Calculated properties

GGA-PBEsol run on Ca3Ag2Ge4 in C2/m, (010) surface, 6.5 Å film finished: work function = 3.80 eV